DFT results

Calculations on Fe3GaIn2 in P4/mmm with PBEsol (remark: doubtful) yield an electronic density of states near the Fermi level (within about 0.2 eV) of 1.078 states/eV per atom, a spin polarization around the Fermi energy of -61.78 %, a MCA energy (positive for easy-axis anisotropy) of -0.041 meV atom⁻¹ and a MCA energy density (+ easy axis, − easy plane) of -0.454 MJ/m³.